Computed values

compound & space group & method & remark & E_form [eV/atom] \\
\hline
AlAsIn2N2 & Imm2 & PBE & doubtful: it includes the strain energy of another functional's geometry & -0.2 \\
WMoS2Se2 & P-6m2 & rev-vdW-DF2 & - & -0.8 \\